{"formula": "atomic phosphorus adsorbed on the silicon-terminated (011) surface of IrSi", "case": "with b < a < c, P loading of 1.3 atoms/nm², in its most stable site", "xc": "r2SCAN+rVV10 on rescaled rev-vdW-DF2 geometries", "remark": "the same calculation in rev-vdW-DF2 missed its lab check on pure metals", "energy change on dissociating gaseous PH₃ into one P adatom and 3/2 H₂(g) (negative if energy is released) [eV]": -0.83}
{"formula": "the aqueous cleavage of the B-O bond of BF2-OSi(OH)3 (a cluster model of borosilicate glass) by water (helped by H3PO4)", "case": "3 further explicit waters, etchant at 1 mol/L, associative path", "xc": "ωB97M-V/C-PCM//B3LYP-D4", "remark": "this method missed its lab check; the change with temperature is unreliable; a deeper minimum may come first, from which it would be higher", "common logarithm of the transition-state theory (TST) rate per bond per second in 1 molar etchant at 80 °C": 6.8}
{"formula": "a-InGaO (In:Ga = 1:5)", "case": "O atom (bonded to 3 Ga; 3.29 Å from the defect) at interstitial H (charge +1; as a hydroxyl; nearest metals Ga at 2.5 Å, Ga at 2.6 Å, In at 2.8 Å, Ga at 2.8 Å and In at 2.9 Å)", "xc": "HSE06 on r2SCAN geometries", "remark": "such values missed their lab check; a learned potential made the glass", "nuclear quadrupole coupling constant C_Q of ¹⁷O [MHz]": 5.67}
{"formula": "a-InZnO (In:Zn = 1:2)", "case": "O atom (bonded to 4 Zn; to 1 In and 3 Zn without the defect; 2.72 Å from the defect) at interstitial H (charge -1; as a hydroxyl; nearest metals Zn at 2.5 Å, Zn at 2.6 Å, Zn at 2.7 Å, Zn at 2.8 Å and Zn at 2.9 Å)", "xc": "LAK on r2SCAN geometries", "remark": "such values missed their lab check; a learned potential made the glass; it may ionize in a larger cell; metals trap two of the electrons, and in HSE06 such forms are almost never as stable as charge +1; includes a lasting rearrangement of the glass; the sign means little, as η is near 1", "nuclear quadrupole coupling constant C_Q of ¹⁷O [MHz]": 3.27}
{"formula": "bare WC(0001), ending in W", "case": "ordered monolayer of the amine C18H39N (R-NH2 → RNH2*, R = octadecyl), molecules packed at 4.55 per nm², 1 to a cell", "xc": "rev-vdW-DF2", "remark": "this kind of calculation missed its lab check; such tilts were far too large", "angle between the chain axis and the surface normal [°]": 39}
{"formula": "hexagonal GaN", "case": "Al at the Ga position paired with a vacant Ga site, charge -3, C1 symmetry, local vibrational mode: the 2nd highest of 5 found about its light atoms, mostly of atoms other than the defect's Al", "xc": "PBEsol at r2SCAN's lattice", "remark": "may lie within the host's longitudinal optical band", "harm. freq. [cm⁻¹]": 747}
{"formula": "the aqueous cleavage of the Si-O bond of Si(OSiH3)2(O⁻)-OSiH3 (a cluster model of SiO2 in an alkali) by OH⁻", "case": "3 further explicit waters, etchant at 1 mol/L, associative path", "xc": "ωB97M-V/SMD//B3LYP-D4", "remark": "this method missed its lab check; continuum solvation is poor at so high a charge", "in vacuo electronic energy contribution to the free energy of activation at 25 °C [kJ/mol]": 225.3, "continuum solvation contribution to ΔG‡ at 25 °C [kJ/mol]": -221.3, "ΔZPE‡ at 25 °C [kJ/mol]": 9.1, "thermal enthalpy correction to ΔG‡ (excluding ZPE) at 25 °C [kJ/mol]": -5.7, "entropic contribution (−TΔS‡) to the Gibbs free energy of activation at 25 °C [kJ/mol]": 69.8}
{"formula": "an O vacancy near the interface of amorphous La2O3 on amorphous HfO2", "case": "5.7 Å into the amorphous La2O3 from interface 1, at a site bonded to 4 La", "xc": "hybrid DFT (HSE06)", "remark": "one site in one model; a metastable level; the glass itself may hold the carrier; the defect moves or rebonds away from this site; a nearby site is lower; a lower state of another sort isn't counted; not converged with the cell's size; a lower structure may be missing; this method missed its lab check", "ε(+2/+1) − E_VBM, a-La₂O₃ [eV]": 4.22, "thermodynamic transition level (+2/+1), energy below the conduction band minimum of amorphous La₂O₃ [eV]": 0.51, "ε(+2/+1) − E_VBM, a-HfO₂ [eV]": 4.93, "thermodynamic transition level (+2/+1), energy below the conduction band minimum of amorphous HfO₂ [eV]": 0.62}
{"formula": "In-Ga-Zn oxide (amorphous, 1:2:1 metal atomic ratio)", "case": "O atom (bonded to 1 In and 2 Ga; 3.44 Å from the defect) at an O vacancy holding one H (charge -1; as H on metal; the missing O was bonded to 1 In, 1 Ga and 1 Zn; nearest metals Zn at 1.7 Å, Ga at 1.9 Å, In at 2.6 Å, Ga at 3.0 Å and Ga at 3.4 Å)", "xc": "LAK on r2SCAN geometries", "remark": "such values missed their lab check; a learned potential made the glass; it may ionize in a larger cell; metals trap two of the electrons, and in HSE06 such forms are almost never as stable as charge +1", "nuclear quadrupole coupling constant C_Q of ¹⁷O [MHz]": 4.64}
{"formula": "monoclinic HfO2", "sg": "P21/c", "case": "Ca on Hf's site next to interstitial Cu, charge 0, spin 1/2, about C1 symmetry", "xc": "hybrid DFT (HSE06)", "total spin population on the Ca atoms [electrons]": 0.00, "total spin population on the Cu atoms [electrons]": 0.65, "total spin population on the Hf atoms [electrons]": 0.00, "total spin population on the O atoms [electrons]": 0.35}
{"formula": "3C-SiC", "sg": "F-43m", "case": "Na on C's site, charge +2, 1 unpaired electron, Na relaxed off the site, no free-carrier scattering, 1e20 defects/cm³", "xc": "r2SCAN + T-matrix and Boltzmann transport", "remark": "this method missed its lab check on dopants that give free carriers; the defect's scattering is probably a little low; leaves out scattering by the defect's spin or reorientation; rough, as an atom is too loosely held to be harmonic", "lattice thermal conductivity κL at 300 K for a boundary mean free path of 20 nm [W m-1 K-1]": 27.3, "lattice thermal conductivity κL at 300 K for a boundary mean free path of 100 nm [W m-1 K-1]": 54.9, "lattice thermal conductivity κL at 300 K for a boundary mean free path of 1000 nm [W m-1 K-1]": 85.5}
{"formula": "S diffusion along the coincidence interface of Cu(111) with N-terminated wurtzite AlN(000-1)", "case": "matched at 13:9 surface cells, rotated by 13.9°, AlN strained by -2.2% and -2.2%", "xc": "RPBE", "remark": "the same calculation in r2SCAN missed its lab check; an idealized interface; the cell's two interfaces act on each other across the thin layer", "migration energy of the substitutional sulfur–copper vacancy complex along [1̄01] [eV]": 1.28, "migration energy of the substitutional sulfur–copper vacancy complex along [12̄1] [eV]": 1.28, "sulfur interstitial or interstitialcy migration barrier in the [1̄01] direction [eV]": 0.61, "sulfur interstitial or interstitialcy migration barrier in the [12̄1] direction [eV]": 0.61}
{"formula": "bromellite (BeO)", "case": "Sᵢ migration, path: the lowest for long-range travel, charge -2", "xc": "DFT (r2SCAN)", "remark": "a rival form or path lies close; not checked against measurements", "diffusion barrier at -1.5% volume change under isotropic (hydrostatic) strain [eV]": 3.699, "diffusion barrier at +1.5% volume change under isotropic (hydrostatic) strain [eV]": 3.583, "migration energy at -2% biaxial strain in the (001) plane [eV]": 4.089, "minimum hopping barrier among orientations at ε = -1% under uniaxial stress σ ∥ [100] [eV]": 3.571, "minimum hopping barrier among orientations at ε = +1% under uniaxial stress σ ∥ [100] [eV]": 3.408}
{"formula": "Al3Sc", "sg": "Pm-3m", "case": "Mo on Sc's site at the antiphase boundary on (111), with a shift of 1/2[1-10], relative to its site in the bulk", "xc": "PBEsol on rescaled r2SCAN geometries (VASP)", "remark": "not checked against measurements; the reference site may not be converged", "relative energy of the site adjacent to 11 Al and 1 Sc atoms at a distance of 1.2 Å from the middle of the fault [eV]": -0.762, "segregation energy at a site with 12 aluminum neighbours, 3.5 Å from the fault centre [eV]": -0.173}
{"formula": "the reaction TaBr5(g) + 5 N2H4(g) → TaN(s) + 2 N2(g) + 5 HBr(g) + 5 NH3(g)", "xc": "optB88-vdW//rev-vdW-DF2", "remark": "this method missed its lab check, putting depositions too far uphill", "ΔE_elec of reaction [eV]": -3.94, "free energy change of the reaction at 200 °C, 1 bar of each gas [eV]": -8.73, "free energy change of the reaction at 300 °C, 1 bar of each gas [eV]": -9.53, "free energy change of the reaction at 400 °C, 1 bar of each gas [eV]": -10.33}
{"formula": "HfZrO₄", "sg": "#7", "case": "La at the Zr position paired with Sc at the Hf position, polar orthorhombic phase, Hf and Zr in alternate (001) planes, charge -1, spin 1/2, about C1 symmetry, nucleus: La with 8 O at 2.30 to 2.93 Å, part of the defect, 2.31 Å from the atom with the most spin", "xc": "hybrid DFT (HSE06)", "remark": "this charge is never the stable one; the isotropic part lacks core polarization", "isotropic hyperfine constant a_iso of ¹³⁹La [MHz]": 137, "lanthanum-139 axial hyperfine parameter b (with A∥ = a + 2b) [MHz]": 48.4}
{"formula": "W_Ga-H complex near the a-SiO₂/a-InGaZnO₄ interface", "case": "0.3 Å from interface 1 on the amorphous InGaZnO₄ side", "xc": "hybrid DFT (HSE06)", "remark": "one site in one model; the passivant doesn't stay bonded at the defect; its depth differs with its charge; not checked against measurements", "hydrogen binding energy (positive when bound, relative to the free atom) for a charge-conserving reaction at q = +3 [eV]": 3.64, "hydrogen binding energy (positive when bound, relative to the free atom) for a charge-conserving reaction at q = +2 [eV]": 3.31, "binding energy Eb referenced to an isolated H atom, positive for a bound state, for the Fermi level at the conduction band minimum of amorphous InGaZnO₄ [eV]": 3.21}
{"formula": "(0001)-oriented β-Si₃N₄ with 6.0 NH₂ and 6.0 NH surface species per nm²", "case": "band of the Si-N stretch of NH2 bonded to Hf and Si (3 modes per cell) at the reacting site before the step N-H* + N-Hf(NH2)3* → (N)2Hf(NH2)2* + NH3 (earlier: HfCl4 binds at N-H and loses Cl as HCl, then NH3 replaces the grafted group's Cl with NH2, releasing HCl (three times)), A_cell = 1.5 nm²", "xc": "DFT (PBEsol)", "remark": "not checked against measurements; rough, from few k-points", "in-plane IR intensity per cell (x + y) [km/mol]": 320}
{"formula": "gaseous Se(NHMe)2", "case": "name: bis(methylamido)selenium", "xc": "binary-encounter-Bethe (BEB) theory on Hartree-Fock orbitals with an ωB97M-V threshold", "remark": "this method missed its lab check", "peak total electron-impact ionisation cross-section [Å²]": 14.1}
{"formula": "the reaction CH3CH2I* → CH3CHI* + H* on Ir(111) precovered with 11.6 F per nm²", "case": "1.03 nm² cell", "xc": "optB88-vdW//rev-vdW-DF2", "remark": "not checked against measurements", "ΔE_rxn (species adsorbed separately) [eV]": 0.02}
{"formula": "SiH₂Cl₂* on Si-terminated tetragonal WSi₂(112) with W* preadsorbed at 18.5 nm⁻²", "case": "lateral cell area: 1.24 nm²", "xc": "optB88-vdW//rev-vdW-DF2", "remark": "the same calculation in rev-vdW-DF2 missed its lab check on clean surfaces; the surface itself rearranges; an adsorbed state may be short-lived; it may split as it lands; the layer is metastable; it binds differently on the clean surface", "adsorption energy difference from the bare surface (positive if weaker) [eV]": -3.31}
{"formula": "a-InGaO (In:Ga = 1:2)", "case": "metal with the most spin at an O vacancy holding one H (charge 0; with one electron trapped on metals)", "xc": "HSE06 on r2SCAN geometries", "remark": "not checked against measurements; a learned potential made the glass; this method's Ga and In couplings were 30 to 70% too small in two measured radicals; the isotropic part lacks core polarization; such forms are almost never the stable ones; some sites may ionize in a larger cell", "isotropic ¹¹⁵In hfcc, mean across 8 sites where it is In [MHz]": 5668, "isotropic part of the ¹¹⁵In hyperfine tensor (lowest across 8 sites where the atom concerned is In) [MHz]": 2667, "maximum isotropic ¹¹⁵In hyperfine coupling constant among 8 sites where that atom is In [MHz]": 9128, "site-to-site 1σ variation in the isotropic hyperfine coupling of ¹¹⁵In over the 8 sites where that is In [MHz]": 2351}
{"formula": "amorphous SiO_x network with stoichiometry x = 1.75 (represented by Si₄₀O₇₀)", "case": "reaction Si-Si + HBr → Si-Br + H-Si of one molecule with one Si-Si bond, single reaction site chosen for low ETS, 2.37 Å bond, first shell of attacked Si: 3 O and 1 Si, of leaving Si: 3 O and 1 Si, θ at the leaving atom = 107°, 110° and 112° relative to the bond", "xc": "rev-vdW-DF2 on r2SCAN+rVV10 geometries", "remark": "not checked against measurements; the glass is a bond-switching model", "relative energy ΔE of the reactant complex (free gas + empty glass = 0) [eV]": -0.07}
{"formula": "amorphous In-Ga-Zn oxide (In:Ga:Zn = 5:1:6)", "case": "O atom (bonded to 1 Ga and 2 Zn; 3.52 Å from the defect) at interstitial H (charge +1; as a hydroxyl; nearest metals Zn at 2.5 Å, Zn at 2.5 Å, Zn at 2.5 Å, Zn at 2.6 Å and Zn at 2.8 Å)", "xc": "HSE06 on r2SCAN geometries", "remark": "such values missed their lab check; a learned potential made the glass; includes a lasting rearrangement of the glass", "nuclear quadrupole coupling constant C_Q of ¹⁷O [MHz]": 5.54}